Crystal	Symmetry	Case	Functional	Remark	Result
Co2GaGe2	P-3m1	(0001) surface, 9.4 Å film	DFT (r2SCAN)	-	D(E) averaged from about 0.2 eV below to about 0.2 eV above EF 0.531 states/eV per atom
L12 Fe3Ge	-	Co_Fe, site fraction 1/24	DFT (r2SCAN)	-	D(E) averaged from about 0.4 eV below to about 0.4 eV above EF 0.463 states/eV per atom; spin polarisation near the Fermi level -13.27 %; net spin magnetization integrated over the cell 62.4 μB; largest local magnetic moment (spin contribution) 2.778 μB
AuScBa(101)	P4/nmm, #129	slab thickness = 12.1 Å	DFT (r2SCAN)	-	mean nearest-neighbour (NN) spacing 2.921 Å; slab thickness between the outermost nuclei 11.07 Å; minimum atomic pair distance r_min 2.611 Å
AuLuSi	P-6m2, #187	In_Si, site fraction 1/8	DFT (r2SCAN)	-	lattice constant a 4.315 Å; lattice parameter c 7.238 Å; average nearest-neighbor distance at the 3-coordinate dopant site 2.684 Å; relative change in volume per atom 2.405 %
NiAsO4	I4_1md, #109	-	DFT-LDA	-	magnetic moment per atom 0.15 μB per atom
LiSbS	P2_1/m, #11	Se_S, site fraction 1/8	SG4	-	substitution energy 0.23 eV
Ca3Pt8In	R3m	Sn substituting for In, 1 in 4	r2SCAN+SOC	-	D(E) averaged from about 0.4 eV below to about 0.4 eV above EF 0.468 states/eV per atom
FeLaSrBaO6	F-43m, #216	-	WC	not the ground state	magnetic moment per atom 0.30 μB per atom
Ga5IrZr3(10-10)	P-62m, #189	slab thickness = 11.5 Å	hybrid DFT (HSE06)	-	calculated band gap 0.00 eV
In2Al3P4Sb	Cm	neutral H interstitial, 30-atom cell, from the pure elements	DFT (r2SCAN)	-	ΔEf 2.00 eV
ZnSe(001)	Pmmn, #59	slab thickness = 8.0 Å	DFT (r2SCAN)	-	mean nearest-neighbour (NN) spacing 2.355 Å; slab thickness between the outermost nuclei 8.630 Å; minimum atomic pair distance r_min 2.293 Å
AgAuSr	P-6m2, #187	-	MACE-MPA-0 (machine-learned potential)	-	modulus of rigidity (Hill average) 13.86 GPa; E_Hill 37.12 GPa; elastic stiffness c11 72.63 GPa; elastic stiffness c12 52.95 GPa; elastic stiffness c13 21.18 GPa; elastic stiffness c33 41.53 GPa